First-principles data

| Compound | Method | Shortest Mo-Si distance (adsorbate Mo, surface Si) [Å] | Shortest bond from adsorbate Mo to surface Mo [Å] | Shortest C-Si distance (adsorbate C, surface Si) [Å] | Longest C-H bond length in the adsorbate [Å] | Molybdenum–nitrogen bond length in the adsorbate [Å] | Carbon–nitrogen bond length in the adsorbate [Å] |
|---|---|---|---|---|---|---|---|
| Mo(CH3NCH2) adsorbed on the Si-terminated (10-11) surface of hexagonal MoSi2 | rev-vdW-DF2 | 2.36 | 2.67 | 1.95 | 1.11 | 1.97 | 1.46 |